Calculated properties

r2SCAN+D4 run on orthorhombic Pt2Te (space group Cmcm, No. 63) finished: maximum directional plasma frequency ωp,max = 4.16 eV, resistivity–mean free path product = 17.5 10⁻¹⁶ Ω m², ρ × λ (best axis) = 12.8 10⁻¹⁶ Ω m², resistivity–mean free path product along the least favorable axis = 27.7 10⁻¹⁶ Ω m², average basal-plane plasma frequency ωpl = 3.91 eV
r2SCAN+D4 run on 1T-GeTe2 (space group P-3m1, No. 164) finished: maximum directional plasma frequency ωp,max = 4.97 eV, resistivity–mean free path product = 15.8 10⁻¹⁶ Ω m², ρ × λ (best axis) = 13.3 10⁻¹⁶ Ω m², resistivity–mean free path product along the least favorable axis = 25.7 10⁻¹⁶ Ω m²
r2SCAN+D4 run on tetragonal HfCu (space group P4/nmm, No. 129) finished: maximum directional plasma frequency ωp,max = 5.27 eV, resistivity–mean free path product = 11.4 10⁻¹⁶ Ω m², ρ × λ (best axis) = 9.7 10⁻¹⁶ Ω m², resistivity–mean free path product along the least favorable axis = 17.5 10⁻¹⁶ Ω m²
r2SCAN+rVV10 run on hexagonal YRu3B2 (space group P6/mmm, No. 191) finished: maximum directional plasma frequency ωp,max = 5.43 eV, difference between the maximum and minimum plasma frequencies = 1.50 eV
r2SCAN+rVV10 run on tetragonal BaAu2Ga2 (space group I4/mmm, No. 139) finished: maximum directional plasma frequency ωp,max = 6.07 eV, difference between the maximum and minimum plasma frequencies = 2.19 eV
r2SCAN+rVV10 run on TlIn2Pb (space group P4/mmm) finished: maximum directional plasma frequency ωp,max = 8.58 eV
r2SCAN+rVV10 run on Nd2BiN2 (space group I4/mmm) finished: maximum directional plasma frequency ωp,max = 4.94 eV, difference between the maximum and minimum plasma frequencies = 3.25 eV
r2SCAN+D4 run on rhombohedral PtTe (space group R-3m, No. 166) finished: maximum directional plasma frequency ωp,max = 6.66 eV, resistivity–mean free path product = 11.6 10⁻¹⁶ Ω m², ρ × λ (best axis) = 10.0 10⁻¹⁶ Ω m², resistivity–mean free path product along the least favorable axis = 17.3 10⁻¹⁶ Ω m², average basal-plane plasma frequency ωpl = 6.66 eV